First-principles data

thermal atomic layer deposition of Mo on Mo(110) from MoO2F2 and N2H4, with MoO2F2 dosed first, doses: 10 Pa for 2 s then 100 Pa for 10 s, with 5 s purges by a mean-field microkinetic model on r2SCAN+rVV10//rev-vdW-DF2 (worse than guessing on published processes) (remark: this model missed its lab check; saturation is unsure, as dense layers rebuild the surface; no growth of Mo, with solid MoN favoured; that may be false, as this functional puts deposition too far uphill; not yet steady) => net Mo growth per cycle (100 °C) 0.00 atoms/nm², net Mo growth per cycle (200 °C) 0.00 atoms/nm²